clean Ru(0001) surface, surface Ru atom (bonded to 9 Ru, and to W of the adsorbate; level with the adsorbate-free surface's top heavy atom) beside the adsorbed product of the step WF6 → WF5* + F*, areal coverage of 0.99 per square nanometer by r2SCAN on r2SCAN+rVV10 geometries (remark: the product may have lower forms) -> Q<sub>Bader</sub> of Ru (ground state) -0.20 e, final-state partial charge on Ru from Bader analysis, including the charge of the core hole -0.49 e
clean RuAl(110), surface Ru atom (bonded to H, 6 Al and 4 Ru, and to Al of the adsorbate; 0.1 Å above the adsorbate-free surface's top heavy atom; one of 2 alike) beside intact adsorbed AlH3(NMe3), areal coverage of 1.00 per square nanometer by r2SCAN on r2SCAN+rVV10 geometries (remark: partly dissociated, with a bond stretched by over 18%) -> Q<sub>Bader</sub> of Ru (ground state) -1.96 e, final-state partial charge on Ru from Bader analysis, including the charge of the core hole -1.78 e